Relaxed structures from a DFT study of these cases:
- a layer of atomic H on the Mo/Si-terminated tetragonal MoSi2(110) surface; 9.3 H atoms/nm²
- subsurface interstitial H under the Mo/Si-terminated tetragonal MoSi2(110) surface
- inward diffusion of H at the Mo/Si-terminated tetragonal MoSi2(110) surface
- outward diffusion of H at the Mo/Si-terminated tetragonal MoSi2(110) surface
- the transition state for diffusion of H into the Mo/Si-terminated tetragonal MoSi2(110) surface

They can include metastable forms, forms that only their symmetry keeps from distorting, and reference structures, such as a clean host or a free molecule. Many lattices were held, and may come from another functional. Learned potentials proposed many of the starting structures, and made any amorphous part.

A slab (5 H, 18 Mo and 36 Si atoms), relaxed in rev-vdW-DF2 with the first 18 atoms held:
59
Lattice="7.8727 0 0 -3.9298 6.8142 0 0 0 24.9" pbc="T T F"
Si -0.647 1.121 5.5
Mo 1.969 1.136 5.5
Si 4.585 1.15 5.5
Mo -1.965 3.407 5.5
Si 0.651 3.421 5.5
Si 3.292 3.393 5.5
Si -3.283 5.693 5.5
Si -0.642 5.664 5.5
Mo 1.974 5.678 5.5
Mo 0 0 7.773
Si 2.616 0.014 7.773
Si -1.318 2.286 7.773
Si 1.322 2.257 7.773
Mo 3.938 2.271 7.773
Si -2.612 4.529 7.773
Mo 0.004 4.543 7.773
Si 2.62 4.557 7.773
Si 1.327 6.8 7.773
Si -0.648 1.123 10.049
Mo 1.97 1.136 10.035
Si 4.586 1.149 10.049
Mo -1.965 3.407 10.033
Si 0.651 3.42 10.05
Si 3.292 3.394 10.05
Si -3.282 5.691 10.049
Si -0.643 5.665 10.049
Mo 1.973 5.678 10.035
Mo 0.001 0.001 12.304
Si 2.62 0.013 12.322
Si 1.323 2.261 12.322
Mo 3.944 2.274 12.306
Si 6.552 2.286 12.325
Si -2.609 4.528 12.325
Mo -0.002 4.54 12.306
Si 2.619 4.554 12.321
Si 1.324 6.802 12.321
Si -0.643 1.124 14.588
Mo 1.975 1.143 14.565
Si 4.594 1.151 14.617
Mo -1.966 3.407 14.61
Si 0.66 3.412 14.61
Si 3.283 3.404 14.605
Si -0.65 5.666 14.616
Mo 1.969 5.673 14.561
Si 4.587 5.69 14.585
Mo 3.975 2.256 16.827
Mo -0.024 4.56 16.821
Mo 3.938 6.812 16.779
Si 2.602 0.047 16.892
Si -1.27 2.223 16.866
Si 1.371 2.218 16.89
Si 2.579 4.59 16.877
Si 5.219 4.597 16.863
Si 1.342 6.77 16.888
H 4.771 3.343 18.053
H -0.827 3.486 18.056
H 0.325 5.159 18.432
H 3.712 1.66 18.453
H 3.894 6.807 18.534

A slab (5 H, 18 Mo and 36 Si atoms), relaxed in rev-vdW-DF2 with the first 18 atoms held:
59
Lattice="7.8727 0 0 -3.9298 6.8142 0 0 0 24.9" pbc="T T F"
Si -0.647 1.121 5.5
Mo 1.969 1.136 5.5
Si 4.585 1.15 5.5
Mo -1.965 3.407 5.5
Si 0.651 3.421 5.5
Si 3.292 3.393 5.5
Si -3.283 5.693 5.5
Si -0.642 5.664 5.5
Mo 1.974 5.678 5.5
Mo 0 0 7.773
Si 2.616 0.014 7.773
Si -1.318 2.286 7.773
Si 1.322 2.257 7.773
Mo 3.938 2.271 7.773
Si -2.612 4.529 7.773
Mo 0.004 4.543 7.773
Si 2.62 4.557 7.773
Si 1.327 6.8 7.773
Mo 1.969 1.136 10.034
Si 4.586 1.149 10.049
Mo -1.965 3.406 10.032
Si 0.652 3.419 10.049
Si -3.283 5.691 10.05
Mo 1.973 5.678 10.034
Si -0.648 1.123 10.051
Si 3.291 3.395 10.051
Si -0.644 5.665 10.051
Si 2.617 0.014 12.321
Si 1.322 2.259 12.324
Mo 3.942 2.274 12.302
Si 6.553 2.286 12.329
Mo 0 4.542 12.302
Si 5.262 4.525 12.325
Si 2.62 4.553 12.323
Si 1.323 6.803 12.323
Mo 3.942 6.811 12.303
Mo 1.966 1.137 14.562
Si 7.228 1.116 14.594
Si 4.591 1.151 14.623
Mo -1.958 3.405 14.596
Si 0.642 3.42 14.616
Si 3.283 3.392 14.608
Si -3.273 5.683 14.596
Si -0.646 5.679 14.596
Mo 1.968 5.677 14.565
Mo 3.938 2.287 16.794
Mo -0.027 4.541 16.815
Mo -3.892 6.771 16.788
Si 2.619 0.07 16.883
Si 6.594 2.177 16.853
Si 1.291 2.253 16.872
Si 5.222 4.512 16.915
Si 2.575 4.579 16.878
Si 1.372 6.761 16.902
H -1.314 4.37 18.08
H 3.232 1.363 18.176
H 4.694 3.189 18.162
H 0.683 4.532 18.417
H -3.743 6.765 18.538

A slab (5 H, 18 Mo and 36 Si atoms), relaxed in rev-vdW-DF2 with the first 18 atoms held:
59
Lattice="7.8727 0 0 -3.9298 6.8142 0 0 0 24.9" pbc="T T F"
Si -0.647 1.121 5.5
Mo 1.969 1.136 5.5
Si 4.585 1.15 5.5
Mo -1.965 3.407 5.5
Si 0.651 3.421 5.5
Si 3.292 3.393 5.5
Si -3.283 5.693 5.5
Si -0.642 5.664 5.5
Mo 1.974 5.678 5.5
Mo 0 0 7.773
Si 2.616 0.014 7.773
Si -1.318 2.286 7.773
Si 1.322 2.257 7.773
Mo 3.938 2.271 7.773
Si -2.612 4.529 7.773
Mo 0.004 4.543 7.773
Si 2.62 4.557 7.773
Si 1.327 6.8 7.773
Si -0.647 1.123 10.05
Mo 1.969 1.135 10.035
Si 4.586 1.148 10.049
Mo -1.965 3.408 10.035
Si 0.652 3.42 10.049
Si 3.291 3.394 10.049
Si -3.283 5.691 10.05
Si -0.642 5.666 10.05
Mo 1.974 5.678 10.033
Si 2.615 0.011 12.322
Si -1.315 2.284 12.322
Si 1.319 2.259 12.322
Mo 3.939 2.271 12.305
Si -2.61 4.532 12.322
Mo 0.01 4.546 12.306
Si 2.618 4.558 12.326
Si 1.33 6.799 12.326
Mo 3.937 6.811 12.306
Mo 1.964 1.129 14.563
Si 4.582 1.147 14.587
Si 7.218 1.122 14.616
Mo -1.96 3.413 14.564
Si 0.66 3.421 14.617
Si 3.295 3.396 14.586
Si -3.274 5.683 14.609
Si -0.651 5.674 14.608
Mo 1.974 5.678 14.61
Mo 7.841 0.016 16.823
Mo 3.939 2.269 16.78
Mo 0.037 4.527 16.824
Si 2.572 0.048 16.883
Si 5.213 0.051 16.864
Si 1.338 2.225 16.89
Si -1.332 2.317 16.89
Si -2.567 4.493 16.885
Si 2.666 4.491 16.864
H 0.839 5.605 18.054
H 3.108 5.753 18.054
H 0.286 0.616 18.44
H -0.28 3.929 18.441
H 3.947 2.252 18.536

A slab (5 H, 18 Mo and 36 Si atoms), relaxed in rev-vdW-DF2 with the first 18 atoms held:
59
Lattice="7.8727 0 0 -3.9298 6.8142 0 0 0 24.9" pbc="T T F"
Si -0.647 1.121 5.5
Mo 1.969 1.136 5.5
Si 4.585 1.15 5.5
Mo -1.965 3.407 5.5
Si 0.651 3.421 5.5
Si 3.292 3.393 5.5
Si -3.283 5.693 5.5
Si -0.642 5.664 5.5
Mo 1.974 5.678 5.5
Mo 0 0 7.773
Si 2.616 0.014 7.773
Si -1.318 2.286 7.773
Si 1.322 2.257 7.773
Mo 3.938 2.271 7.773
Si -2.612 4.529 7.773
Mo 0.004 4.543 7.773
Si 2.62 4.557 7.773
Si 1.327 6.8 7.773
Mo 1.97 1.137 10.034
Si 4.586 1.148 10.048
Si 0.651 3.42 10.049
Si 3.29 3.396 10.049
Mo 5.906 3.407 10.032
Si -3.282 5.692 10.05
Mo 1.973 5.678 10.033
Si -0.647 1.124 10.05
Si -0.644 5.665 10.051
Mo 0.003 0.004 12.304
Si 2.618 0.01 12.324
Si -1.317 2.286 12.325
Si 1.319 2.262 12.323
Mo 3.94 2.271 12.306
Si -2.611 4.531 12.325
Mo 0 4.54 12.302
Si 2.618 4.559 12.33
Si 1.329 6.797 12.319
Mo 1.983 1.146 14.571
Si 4.597 1.137 14.58
Si 7.216 1.13 14.605
Si 0.659 3.427 14.628
Si 3.292 3.395 14.58
Mo 5.897 3.406 14.582
Si -0.643 5.668 14.613
Mo 1.978 5.671 14.564
Si 4.589 5.689 14.605
Mo 7.808 0.01 16.777
Mo 0.02 4.575 16.802
Si 2.528 0.029 16.877
Si 1.352 2.201 16.918
Mo 3.979 2.242 16.864
Si -1.278 2.332 16.909
Si 2.651 4.527 16.861
Si 5.225 4.549 16.879
Si 1.324 6.806 16.941
H -0.645 3.625 18.189
H 0.717 5.571 18.153
H 4.473 1.294 18.268
H 3.655 2.959 18.427
H 3.55 6.768 18.503

A slab (5 H, 18 Mo and 36 Si atoms), relaxed in rev-vdW-DF2 with the first 18 atoms held:
59
Lattice="7.8727 0 0 -3.9298 6.8142 0 0 0 24.9" pbc="T T F"
Si -0.647 1.121 5.5
Mo 1.969 1.136 5.5
Si 4.585 1.15 5.5
Mo -1.965 3.407 5.5
Si 0.651 3.421 5.5
Si 3.292 3.393 5.5
Si -3.283 5.693 5.5
Si -0.642 5.664 5.5
Mo 1.974 5.678 5.5
Mo 0 0 7.773
Si 2.616 0.014 7.773
Si -1.318 2.286 7.773
Si 1.322 2.257 7.773
Mo 3.938 2.271 7.773
Si -2.612 4.529 7.773
Mo 0.004 4.543 7.773
Si 2.62 4.557 7.773
Si 1.327 6.8 7.773
Mo 1.969 1.136 10.034
Si 4.586 1.148 10.049
Mo -1.965 3.408 10.034
Si 0.652 3.42 10.048
Si -3.283 5.692 10.048
Mo 1.974 5.678 10.032
Si -0.648 1.123 10.052
Si 3.291 3.395 10.051
Si -0.643 5.666 10.052
Si 2.615 0.011 12.323
Si -1.315 2.285 12.323
Si 1.32 2.259 12.322
Mo 3.94 2.269 12.304
Si -2.612 4.532 12.322
Mo 0.009 4.546 12.303
Si 2.62 4.558 12.329
Si 1.329 6.797 12.326
Mo 3.938 6.812 12.303
Si -0.646 1.133 14.6
Mo 1.965 1.137 14.561
Si 4.591 1.14 14.595
Mo -1.963 3.412 14.561
Si 0.659 3.422 14.625
Si 3.295 3.388 14.587
Si -0.652 5.67 14.6
Mo 1.976 5.674 14.603
Si 4.585 5.686 14.625
Mo 7.855 0.001 16.811
Mo 3.972 2.213 16.786
Si 2.685 4.446 16.848
Mo 0.014 4.559 16.811
Si 2.568 0.032 16.859
Si 1.357 2.236 16.906
Si -1.31 2.336 16.86
Si 5.263 4.487 16.907
Si 1.324 6.807 16.916
H 0.806 5.551 18.099
H 2.672 6.624 18.1
H 0.765 0.09 18.381
H -0.448 3.928 18.384
H 4.069 2.033 18.53

A slab (5 H, 18 Mo and 36 Si atoms), relaxed in rev-vdW-DF2 with the first 18 atoms held:
59
Lattice="7.8727 0 0 -3.9298 6.8142 0 0 0 24.9" pbc="T T F"
Si -0.647 1.121 5.5
Mo 1.969 1.136 5.5
Si 4.585 1.15 5.5
Mo -1.965 3.407 5.5
Si 0.651 3.421 5.5
Si 3.292 3.393 5.5
Si -3.283 5.693 5.5
Si -0.642 5.664 5.5
Mo 1.974 5.678 5.5
Mo 0 0 7.773
Si 2.616 0.014 7.773
Si -1.318 2.286 7.773
Si 1.322 2.257 7.773
Mo 3.938 2.271 7.773
Si -2.612 4.529 7.773
Mo 0.004 4.543 7.773
Si 2.62 4.557 7.773
Si 1.327 6.8 7.773
Si -0.647 1.123 10.05
Mo 1.969 1.136 10.035
Si 4.586 1.149 10.048
Mo -1.965 3.408 10.035
Si 0.652 3.421 10.049
Si 3.291 3.394 10.049
Si -3.282 5.691 10.049
Mo 1.974 5.679 10.033
Si -0.642 5.665 10.05
Si 2.617 0.011 12.323
Mo 7.871 0 12.307
Si -1.316 2.286 12.322
Si 1.32 2.261 12.322
Mo 3.938 2.27 12.306
Si -2.61 4.531 12.322
Mo 0.008 4.545 12.306
Si 2.62 4.556 12.324
Si 1.328 6.8 12.321
Mo 1.96 1.131 14.576
Si 4.589 1.143 14.595
Si 7.219 1.128 14.603
Mo -1.963 3.412 14.566
Si 0.658 3.421 14.62
Si 3.294 3.395 14.593
Si -3.279 5.686 14.611
Si -0.65 5.67 14.61
Mo 1.979 5.679 14.589
Mo 7.847 0.005 16.809
Mo 3.965 2.251 16.79
Mo 0.024 4.542 16.817
Si 2.68 4.508 16.841
Si 5.25 0 16.873
Si 2.588 0.052 16.874
Si 1.36 2.238 16.893
Si -1.319 2.323 16.872
Si 5.275 4.498 16.888
H 0.837 5.577 18.08
H -0.451 3.901 18.387
H 4.026 2.2 18.547
H 3.515 6.481 18.621
H 0.215 0.241 18.665

A slab (5 H, 18 Mo and 36 Si atoms), relaxed in rev-vdW-DF2 with the first 18 atoms held:
59
Lattice="7.8727 0 0 -3.9298 6.8142 0 0 0 24.9" pbc="T T F"
Si -0.647 1.121 5.5
Mo 1.969 1.136 5.5
Si 4.585 1.15 5.5
Mo -1.965 3.407 5.5
Si 0.651 3.421 5.5
Si 3.292 3.393 5.5
Si -3.283 5.693 5.5
Si -0.642 5.664 5.5
Mo 1.974 5.678 5.5
Mo 0 0 7.773
Si 2.616 0.014 7.773
Si -1.318 2.286 7.773
Si 1.322 2.257 7.773
Mo 3.938 2.271 7.773
Si -2.612 4.529 7.773
Mo 0.004 4.543 7.773
Si 2.62 4.557 7.773
Si 1.327 6.8 7.773
Si -0.647 1.121 10.047
Mo 1.968 1.135 10.036
Si 4.584 1.147 10.049
Si 0.651 3.422 10.049
Si 3.29 3.394 10.05
Mo 5.906 3.408 10.033
Si -3.282 5.69 10.046
Mo 1.974 5.678 10.035
Si -0.643 5.665 10.052
Si 2.617 0.009 12.327
Mo 7.87 0.001 12.308
Si 1.323 2.265 12.318
Mo 3.938 2.27 12.308
Si 6.542 2.292 12.3
Si -2.611 4.529 12.33
Mo 0.001 4.542 12.304
Si 2.621 4.554 12.326
Si 1.321 6.798 12.326
Si -0.589 1.207 14.515
Mo 1.959 1.133 14.575
Si 4.574 1.14 14.612
Mo -1.958 3.404 14.578
Si 0.672 3.437 14.637
Si 3.296 3.391 14.617
Si -0.652 5.662 14.633
Mo 1.968 5.655 14.56
Si 4.593 5.676 14.61
H 6.372 0.208 15.733
Mo 7.813 0.008 16.801
Mo 3.985 2.235 16.811
Mo -0.011 4.561 16.834
Si 2.566 0.045 16.894
Si 1.376 2.207 16.923
Si -1.318 2.326 16.933
Si 2.636 4.521 16.91
Si 5.197 4.547 16.885
Si 1.236 6.746 17.159
H -0.752 3.526 18.143
H 0.545 5.441 18.317
H 0.088 0.018 18.547
H 4.283 2.294 18.544

A slab (5 H, 18 Mo and 36 Si atoms), relaxed in rev-vdW-DF2 with the first 18 atoms held:
59
Lattice="7.8727 0 0 -3.9298 6.8142 0 0 0 24.9" pbc="T T F"
Si -0.647 1.121 5.5
Mo 1.969 1.136 5.5
Si 4.585 1.15 5.5
Mo -1.965 3.407 5.5
Si 0.651 3.421 5.5
Si 3.292 3.393 5.5
Si -3.283 5.693 5.5
Si -0.642 5.664 5.5
Mo 1.974 5.678 5.5
Mo 0 0 7.773
Si 2.616 0.014 7.773
Si -1.318 2.286 7.773
Si 1.322 2.257 7.773
Mo 3.938 2.271 7.773
Si -2.612 4.529 7.773
Mo 0.004 4.543 7.773
Si 2.62 4.557 7.773
Si 1.327 6.8 7.773
Si -0.648 1.123 10.049
Mo 1.969 1.135 10.036
Si 0.653 3.418 10.043
Si 3.291 3.395 10.048
Mo 5.906 3.408 10.036
Si -0.643 5.666 10.049
Mo 1.975 5.68 10.036
Si 4.585 1.149 10.051
Si -3.282 5.692 10.05
Mo 0.006 0.008 12.31
Si 2.617 0.012 12.329
Si 1.32 2.259 12.311
Mo 3.929 2.266 12.309
Si 6.553 2.285 12.324
Mo 0.008 4.538 12.296
Si 5.257 4.528 12.324
Si 2.621 4.556 12.325
Si 1.331 6.805 12.323
Mo 1.983 1.116 14.623
Si 7.212 1.135 14.625
Si 4.602 1.165 14.613
Mo -1.968 3.414 14.557
Si 0.663 3.411 14.617
Si 3.291 3.405 14.622
Si -0.608 5.601 14.562
Mo 1.972 5.678 14.562
Si 4.571 5.691 14.606
H -1.243 6.722 15.744
Mo 7.791 0.041 16.817
Mo 3.974 2.317 16.823
Mo 0.007 4.524 16.797
Si -2.62 4.592 16.844
Si 1.286 2.339 16.894
Si 6.523 2.329 16.938
Si 2.673 4.578 16.885
Si 1.291 6.784 16.886
Si 2.429 0.302 17.414
H 0.81 5.507 18.118
H -0.778 3.643 18.177
H 7.323 0.008 18.51
H 4.321 2.587 18.523

A slab (5 H, 18 Mo and 36 Si atoms), relaxed in rev-vdW-DF2 with the first 18 atoms held:
59
Lattice="7.8727 0 0 -3.9298 6.8142 0 0 0 24.9" pbc="T T F"
Si -0.647 1.121 5.5
Mo 1.969 1.136 5.5
Si 4.585 1.15 5.5
Mo -1.965 3.407 5.5
Si 0.651 3.421 5.5
Si 3.292 3.393 5.5
Si -3.283 5.693 5.5
Si -0.642 5.664 5.5
Mo 1.974 5.678 5.5
Mo 0 0 7.773
Si 2.616 0.014 7.773
Si -1.318 2.286 7.773
Si 1.322 2.257 7.773
Mo 3.938 2.271 7.773
Si -2.612 4.529 7.773
Mo 0.004 4.543 7.773
Si 2.62 4.557 7.773
Si 1.327 6.8 7.773
Si -0.637 1.116 10.03
Mo 1.97 1.135 10.039
Si 4.582 1.144 10.044
Mo -1.965 3.407 10.04
Si 0.654 3.421 10.048
Si -0.645 5.666 10.049
Mo 1.975 5.678 10.039
Si 3.291 3.395 10.051
Si 4.589 5.692 10.052
Si 6.492 2.211 12.245
Mo -0.005 0.009 12.314
Si 2.613 0.013 12.341
Si 1.341 2.254 12.317
Mo 3.941 2.27 12.314
Si 5.252 4.542 12.327
Mo 0.008 4.555 12.297
Si 2.621 4.556 12.338
Si 1.314 6.78 12.34
H -0.464 3.234 13.503
Mo 1.971 1.146 14.591
Si 4.596 1.139 14.627
Si 7.218 1.106 14.647
Mo -1.954 3.414 14.573
Si 3.325 3.403 14.608
Si -3.273 5.69 14.636
Mo 1.976 5.67 14.582
Si -0.641 5.686 14.656
Si 0.781 3.414 14.795
Mo 3.997 2.261 16.803
Mo 0.005 4.547 16.846
Mo 3.909 6.806 16.819
Si 2.581 0.062 16.926
Si -1.302 2.311 16.916
Si 2.689 4.522 16.898
Si 5.259 4.522 16.928
Si 1.341 6.791 16.943
Si 1.371 2.184 17.03
H 0.825 5.549 18.141
H -0.639 3.842 18.339
H 3.601 6.704 18.547
H 4.138 2.208 18.553

A slab (5 H, 18 Mo and 36 Si atoms), relaxed in rev-vdW-DF2 with the first 18 atoms held:
59
Lattice="7.8727 0 0 -3.9298 6.8142 0 0 0 24.9" pbc="T T F"
Si -0.647 1.121 5.5
Mo 1.969 1.136 5.5
Si 4.585 1.15 5.5
Mo -1.965 3.407 5.5
Si 0.651 3.421 5.5
Si 3.292 3.393 5.5
Si -3.283 5.693 5.5
Si -0.642 5.664 5.5
Mo 1.974 5.678 5.5
Mo 0 0 7.773
Si 2.616 0.014 7.773
Si -1.318 2.286 7.773
Si 1.322 2.257 7.773
Mo 3.938 2.271 7.773
Si -2.612 4.529 7.773
Mo 0.004 4.543 7.773
Si 2.62 4.557 7.773
Si 1.327 6.8 7.773
Mo 1.969 1.135 10.039
Si 0.649 3.418 10.048
Si 3.291 3.382 10.03
Mo 5.907 3.406 10.039
Si -3.277 5.693 10.045
Si -0.642 5.668 10.048
Mo 1.974 5.678 10.039
Si -0.648 1.123 10.051
Si 4.586 1.15 10.053
Si 2.712 4.574 12.248
Si 2.617 0.015 12.34
Si 5.25 -0.001 12.325
Mo 7.869 0 12.314
Si 1.314 2.239 12.318
Mo 3.933 2.277 12.313
Si 6.553 2.283 12.336
Si -2.588 4.531 12.341
Mo -0.008 4.546 12.295
H 1.369 4.293 13.51
Mo 1.961 1.139 14.591
Si 4.584 1.139 14.629
Si 7.195 1.1 14.619
Mo -1.965 3.406 14.576
Si 3.31 3.387 14.639
Mo 1.967 5.667 14.577
Si 4.589 5.683 14.628
Si -0.669 5.665 14.658
Si 0.597 3.307 14.795
Mo 3.99 2.252 16.816
Mo -0.001 4.549 16.835
Mo 3.886 6.811 16.807
Si 2.576 0.045 16.934
Si 2.656 4.523 16.89
Si 5.218 4.541 16.904
Si 1.317 6.766 16.945
Si 1.387 2.17 17.019
Si -1.315 2.307 16.952
H -0.752 3.598 18.193
H 0.782 5.473 18.192
H 3.584 6.724 18.535
H 4.252 2.271 18.553

A slab (5 H, 18 Mo and 36 Si atoms), relaxed in rev-vdW-DF2 with the first 18 atoms held:
59
Lattice="7.8727 0 0 -3.9298 6.8142 0 0 0 24.9" pbc="T T F"
Si -0.647 1.121 5.5
Mo 1.969 1.136 5.5
Si 4.585 1.15 5.5
Mo -1.965 3.407 5.5
Si 0.651 3.421 5.5
Si 3.292 3.393 5.5
Si -3.283 5.693 5.5
Si -0.642 5.664 5.5
Mo 1.974 5.678 5.5
Mo 0 0 7.773
Si 2.616 0.014 7.773
Si -1.318 2.286 7.773
Si 1.322 2.257 7.773
Mo 3.938 2.271 7.773
Si -2.612 4.529 7.773
Mo 0.004 4.543 7.773
Si 2.62 4.557 7.773
Si 1.327 6.8 7.773
Mo 1.97 1.136 10.041
Si 4.588 1.15 10.048
Mo -1.965 3.407 10.039
Si 3.289 3.395 10.048
Si -0.631 5.657 10.027
Mo 1.975 5.678 10.038
Si 4.586 5.687 10.044
Si -0.647 1.124 10.05
Si 0.651 3.421 10.054
Si -1.378 6.747 12.236
Mo 0.004 0.005 12.314
Si -1.315 2.287 12.334
Si 1.309 2.274 12.328
Mo 3.941 2.279 12.302
Si 5.248 4.51 12.343
Mo -0.001 4.551 12.31
Si 2.615 4.56 12.34
Si 1.347 6.795 12.316
H 3.44 0.941 13.489
Si -0.621 1.139 14.618
Mo 1.977 1.142 14.587
Mo -1.964 3.41 14.577
Si 0.665 3.431 14.646
Si 3.299 3.416 14.643
Si -3.279 5.687 14.629
Mo 1.977 5.686 14.58
Si -0.649 5.646 14.664
Si 4.716 1.146 14.756
Mo 7.839 0.017 16.808
Mo 3.995 2.266 16.827
Mo 0.01 4.541 16.833
Si 2.584 0.061 16.944
Si 1.379 2.211 16.947
Si 2.668 4.548 16.897
Si 5.231 4.552 16.909
Si -1.296 2.315 16.951
Si 1.34 6.745 17
H -0.737 3.591 18.191
H 0.718 5.46 18.229
H 7.724 0.033 18.56
H 4.272 2.284 18.563

A slab (5 H, 18 Mo and 36 Si atoms), relaxed in rev-vdW-DF2 with the first 18 atoms held:
59
Lattice="7.8727 0 0 -3.9298 6.8142 0 0 0 24.9" pbc="T T F"
Si -0.647 1.121 5.5
Mo 1.969 1.136 5.5
Si 4.585 1.15 5.5
Mo -1.965 3.407 5.5
Si 0.651 3.421 5.5
Si 3.292 3.393 5.5
Si -3.283 5.693 5.5
Si -0.642 5.664 5.5
Mo 1.974 5.678 5.5
Mo 0 0 7.773
Si 2.616 0.014 7.773
Si -1.318 2.286 7.773
Si 1.322 2.257 7.773
Mo 3.938 2.271 7.773
Si -2.612 4.529 7.773
Mo 0.004 4.543 7.773
Si 2.62 4.557 7.773
Si 1.327 6.8 7.773
Mo 1.969 1.136 10.034
Si 4.587 1.148 10.049
Mo -1.965 3.408 10.034
Si 0.652 3.419 10.048
Si -3.283 5.692 10.048
Si -0.642 5.665 10.049
Mo 1.974 5.677 10.034
Si -0.648 1.123 10.052
Si 3.291 3.395 10.05
Mo 0 0.002 12.304
Si 2.618 0.018 12.312
Si -1.316 2.285 12.324
Si 1.319 2.26 12.329
Mo 3.937 2.269 12.305
Mo 0.006 4.545 12.304
Si 5.259 4.53 12.318
Si 2.618 4.553 12.326
Si 1.33 6.801 12.324
Mo 1.971 1.129 14.577
Si 7.217 1.133 14.61
Si 4.603 1.158 14.605
Mo -1.964 3.413 14.559
Si 0.664 3.415 14.63
Si 3.294 3.391 14.604
Si -0.718 5.645 14.565
Mo 1.991 5.675 14.569
Si 4.577 5.686 14.617
H 0.691 5.991 15.869
Mo 7.835 0.014 16.801
Mo 4.003 2.244 16.806
Mo 0.001 4.552 16.81
Si 2.548 0.074 16.94
Si 1.379 2.222 16.933
Si -1.277 2.346 16.88
Si 2.705 4.515 16.887
Si 5.232 4.543 16.884
Si 5.348 0.111 17.195
H -0.709 3.653 18.194
H 0.765 5.606 18.151
H 4.218 2.221 18.551
H 3.81 6.779 18.556

A slab (5 H, 18 Mo and 36 Si atoms), relaxed in rev-vdW-DF2 with the first 18 atoms held:
59
Lattice="7.8727 0 0 -3.9298 6.8142 0 0 0 24.9" pbc="T T F"
Si -0.647 1.121 5.5
Mo 1.969 1.136 5.5
Si 4.585 1.15 5.5
Mo -1.965 3.407 5.5
Si 0.651 3.421 5.5
Si 3.292 3.393 5.5
Si -3.283 5.693 5.5
Si -0.642 5.664 5.5
Mo 1.974 5.678 5.5
Mo 0 0 7.773
Si 2.616 0.014 7.773
Si -1.318 2.286 7.773
Si 1.322 2.257 7.773
Mo 3.938 2.271 7.773
Si -2.612 4.529 7.773
Mo 0.004 4.543 7.773
Si 2.62 4.557 7.773
Si 1.327 6.8 7.773
Mo 1.969 1.136 10.032
Mo -1.964 3.408 10.034
Si 0.655 3.416 10.043
Si -0.642 5.666 10.045
Mo 1.974 5.678 10.033
Si -0.647 1.123 10.054
Si 4.588 1.15 10.051
Si 3.291 3.395 10.053
Si 4.589 5.691 10.051
Si 2.607 0.028 12.298
Mo 7.871 0 12.31
Si -1.317 2.284 12.328
Si 1.322 2.259 12.343
Mo 3.94 2.271 12.308
Mo 0.008 4.542 12.289
Si 5.253 4.531 12.326
Si 2.623 4.558 12.331
Si 1.334 6.806 12.326
Si -0.648 5.668 14.475
Si 4.571 1.13 14.621
Si 7.215 1.127 14.622
Mo 1.965 1.153 14.581
Mo -1.958 3.416 14.566
Si 0.657 3.43 14.602
Si 3.301 3.402 14.618
Si -3.257 5.696 14.646
Mo 1.967 5.674 14.585
H -0.788 5.98 16.165
Mo 7.836 0.028 16.815
Mo 3.962 2.27 16.813
Mo 0.011 4.551 16.815
Si 5.306 0.024 16.912
Si -1.331 2.332 16.908
Si 1.282 2.345 16.861
Si 5.266 4.509 16.932
Si 2.699 4.556 16.885
Si 2.409 0.331 17.265
H 0.776 5.665 18.056
H -0.277 3.912 18.42
H 3.471 6.798 18.517
H 4.019 2.376 18.563

A slab (5 H, 18 Mo and 36 Si atoms), relaxed in rev-vdW-DF2 with the first 18 atoms held:
59
Lattice="7.8727 0 0 -3.9298 6.8142 0 0 0 24.9" pbc="T T F"
Si -0.647 1.121 5.5
Mo 1.969 1.136 5.5
Si 4.585 1.15 5.5
Mo -1.965 3.407 5.5
Si 0.651 3.421 5.5
Si 3.292 3.393 5.5
Si -3.283 5.693 5.5
Si -0.642 5.664 5.5
Mo 1.974 5.678 5.5
Mo 0 0 7.773
Si 2.616 0.014 7.773
Si -1.318 2.286 7.773
Si 1.322 2.257 7.773
Mo 3.938 2.271 7.773
Si -2.612 4.529 7.773
Mo 0.004 4.543 7.773
Si 2.62 4.557 7.773
Si 1.327 6.8 7.773
Mo 1.969 1.136 10.037
Si 4.587 1.149 10.049
Mo -1.964 3.408 10.032
Si 0.652 3.42 10.047
Si -3.283 5.692 10.048
Mo 1.973 5.678 10.033
Si -0.648 1.123 10.051
Si 3.292 3.395 10.051
Si -0.643 5.665 10.052
Si 2.617 0.014 12.325
Si -1.314 2.287 12.328
Si 1.32 2.262 12.323
Mo 3.946 2.275 12.305
Si -2.611 4.529 12.32
Mo 0.004 4.544 12.304
Si 2.617 4.555 12.327
Si 1.326 6.799 12.32
Mo 3.937 6.81 12.305
Mo 1.971 1.135 14.559
Si 4.59 1.14 14.604
Si 7.223 1.122 14.596
Mo -1.946 3.421 14.586
Si 0.654 3.416 14.636
Si 3.293 3.397 14.596
Si -3.276 5.684 14.604
Si -0.651 5.679 14.579
Mo 1.953 5.668 14.585
Si 6.536 2.213 16.847
Mo 3.956 2.267 16.77
Si 2.695 4.537 16.847
Mo 3.935 6.8 16.77
Si 2.555 0.114 16.871
Mo 0.03 4.503 16.901
Si 5.25 4.504 16.924
Si 1.352 6.799 16.919
Si 1.334 2.238 16.971
H -1.315 4.461 18.121
H 0.74 5.651 18.117
H 0.543 3.613 18.32
H 4.091 2.279 18.522
H 3.794 6.704 18.52
